Calculated properties

1. thermal ALD of Mo on Mo(110) using MoO2Cl2 and H2, doses: 10 Pa for 2 s then 100 Pa for 10 s, with 5 s purges: a mean-field microkinetic model on rev-vdW-DF2 (worse than guessing on published processes) (remark: this model missed its lab check; saturation is unsure, as dense layers rebuild the surface; no growth of Mo; that may be false, as this functional puts deposition too far uphill; not yet steady) net number of Mo atoms deposited per unit area per cycle at 100 °C 0.00 atoms/nm²